First-principles data

- MgO (Fm-3m), Pt on Mg's site, charge 0, spin 1, about Oh symmetry, nucleus: O with 5 Mg at 2.02 to 2.12 Å and 1 Pt at 2.23 Å, 2.23 Å from the atom with the most spin, mean of 6 alike: r²SCAN on HSE06 geometries (remark: in a test radical the isotropic part was over 25% off the all-electron value) isotropic ¹⁷O hyperfine coupling a -41.2 MHz, axial ¹⁷O hyperfine coupling b (A∥ = a + 2b) -9.44 MHz
- bixbyite In2O3 (Ia-3), N on O's site next to Zn on In's site, charge +2, spin 1, on the In site with 6 O at a mean 2.19 Å, about C1 symmetry, nucleus: O with 4 In at 2.15 to 2.24 Å, 2.98 Å from the atom with the most spin: DD-PBE0 on HSE06 geometries isotropic ¹⁷O hyperfine coupling a -3.73 MHz, axial ¹⁷O hyperfine coupling b (A∥ = a + 2b) -1.74 MHz, quadrupole coupling eQVzz/h of ¹⁷O -1.21 MHz, net spin on the atom (in its Voronoi cell) 0.024 electrons
- α-alumina, Rh substituting for Al (Rh_Al), charge +2, spin 1, about C1 symmetry, nucleus: O with 4 Al at 1.85 to 2.02 Å, 3.48 Å from the atom with the most spin, mean of 2 alike: r²SCAN on HSE06 geometries (remark: in a test radical the isotropic part was over 25% off the all-electron value) isotropic ¹⁷O hyperfine coupling a -2.58 MHz, axial ¹⁷O hyperfine coupling b (A∥ = a + 2b) -2.49 MHz
- monoclinic HfO2 (P21/c), Pb on Hf's site, charge -1, spin 1/2, about C1 symmetry, nucleus: O with 2 Hf at 1.99 to 2.08 Å and 1 Pb at 2.16 Å, 2.16 Å from the atom with the most spin: HSE06 hybrid DFT (remark: this charge is never the stable one) isotropic ¹⁷O hyperfine coupling a -61.7 MHz, axial ¹⁷O hyperfine coupling b (A∥ = a + 2b) -16.4 MHz, quadrupole coupling eQVzz/h of ¹⁷O -1.97 MHz, field-gradient asymmetry η 0.52, net spin on the atom (in its Voronoi cell) 0.097 electrons, net s spin on the atom (in its PAW sphere) 0.008 electrons
- zircon-type ZrSiO4, N–P complex (N_O–P_Si), charge +1, spin 1/2, about Cs symmetry, nucleus: O with 1 P at 1.54 Å and 2 Zr at 2.24 to 2.37 Å, 2.65 Å from the atom with the most spin, mean of 2 alike: r²SCAN on HSE06 geometries (remark: in a test radical the isotropic part was over 25% off the all-electron value) isotropic ¹⁷O hyperfine coupling a -4.22 MHz, axial ¹⁷O hyperfine coupling b (A∥ = a + 2b) -6.22 MHz
- monoclinic zirconia, Pb substituting for Zr (Pb_Zr), charge +1, spin 1/2, about C1 symmetry, nucleus: O with 3 Zr at 2.12 to 2.17 Å and 1 O at 2.31 Å, 2.31 Å from the atom with the most spin: r²SCAN on HSE06 geometries (remark: in a test radical the isotropic part was over 25% off the all-electron value) isotropic ¹⁷O hyperfine coupling a -69.6 MHz, axial ¹⁷O hyperfine coupling b (A∥ = a + 2b) -60.7 MHz
- wurtzite zinc oxide, Rh substituting for Zn (Rh_Zn), charge +2, spin 1/2, about Cs symmetry, nucleus: O with 1 Rh at 1.93 Å and 3 Zn at 2.00 to 2.09 Å, 1.93 Å from the atom with the most spin, mean of 2 alike: r²SCAN on HSE06 geometries (remark: in a test radical the isotropic part was over 25% off the all-electron value) isotropic ¹⁷O hyperfine coupling a -41.2 MHz, axial ¹⁷O hyperfine coupling b (A∥ = a + 2b) -22.2 MHz
- hexagonal lanthanum oxide, Zr–vacancy complex (Zr_La–V_O), charge +2, spin 1/2, on the O site with 4 La at a mean 2.39 Å, about C3v symmetry, nucleus: O with 6 La at 2.63 to 2.80 Å, 2.63 Å from the atom with the most spin, mean of 3 alike: HSE06 hybrid DFT isotropic ¹⁷O hyperfine coupling a -4.01 MHz, axial ¹⁷O hyperfine coupling b (A∥ = a + 2b) -1.47 MHz, quadrupole coupling eQVzz/h of ¹⁷O 0.55 MHz, field-gradient asymmetry η 0.68, net spin on the atom (in its Voronoi cell) 0.037 electrons, net p spin on the atom (in its PAW sphere) 0.004 electrons
- quartz (silica) (P3221, #154), Ga–Ge complex (Ga_Si–Ge_Si), charge +1, spin 1, about C1 symmetry, nucleus: O with 1 Ge at 1.83 Å and 1 Ga at 1.95 Å, with the most spin: HSE06 hybrid DFT isotropic ¹⁷O hyperfine coupling a -24.3 MHz, axial ¹⁷O hyperfine coupling b (A∥ = a + 2b) -66.3 MHz, quadrupole coupling eQVzz/h of ¹⁷O -13.5 MHz, field-gradient asymmetry η 0.66, net spin on the atom (in its Voronoi cell) 0.899 electrons, net s spin on the atom (in its PAW sphere) 0.013 electrons
- β-Ga2O3 (C2/m), Ag on Ga's site, charge 0, spin 1, on the Ga site with 6 O at a mean 2.00 Å, about Cs symmetry, nucleus: O with 2 Ga at 1.81 to 1.82 Å and 1 Ag at 2.08 Å, 2.08 Å from the atom with the most spin: PBEsol on HSE06 geometries isotropic ¹⁷O hyperfine coupling a -43.3 MHz, axial ¹⁷O hyperfine coupling b (A∥ = a + 2b) -11.2 MHz, quadrupole coupling eQVzz/h of ¹⁷O 7.50 MHz, net spin on the atom (in its Voronoi cell) 0.140 electrons
- ordered Hf0.5Zr0.5O2 (Pc, #7), Pt substituting for Hf (Pt_Hf), polar orthorhombic phase, Hf and Zr in alternate (001) planes, charge +1, spin 1/2, about C1 symmetry, nucleus: O with 1 Pt at 1.92 Å, 1 Zr at 2.38 Å and 1 Hf at 2.43 Å, with the most spin: HSE06 hybrid DFT isotropic ¹⁷O hyperfine coupling a -48.2 MHz, axial ¹⁷O hyperfine coupling b (A∥ = a + 2b) -94.5 MHz, quadrupole coupling eQVzz/h of ¹⁷O 9.58 MHz, field-gradient asymmetry η 0.54, net spin on the atom (in its Voronoi cell) 0.608 electrons, net s spin on the atom (in its PAW sphere) 0.010 electrons
- α-quartz germanium dioxide (P3121, #152), N–N complex (N_O–N_O), charge -1, spin 1/2, about C1 symmetry, nucleus: O with 2 Ge at 1.74 to 1.76 Å, 2.88 Å from the atom with the most spin: r²SCAN on HSE06 geometries (remark: this charge is never the stable one; in a test radical the isotropic part was over 25% off the all-electron value) isotropic ¹⁷O hyperfine coupling a -4.83 MHz, axial ¹⁷O hyperfine coupling b (A∥ = a + 2b) -1.18 MHz